{"formula": "monoclinic HfO2", "sg": "P21/c", "case": "Ba on Hf's site next to W on Hf's site, charge -2, spin 1, about C1 symmetry, nucleus: Ba with 8 O at 2.35 to 3.34 Å, part of the defect, 3.38 Å from the atom with the most spin", "xc": "DD-PBE0 on HSE06 geometries", "remark": "the isotropic part lacks core polarization", "isotropic ¹³⁷Ba hyperfine coupling a [MHz]": 3.27, "anisotropic ¹³⁷Ba hyperfine parameter b (A∥ = a + 2b) [MHz]": 0.47}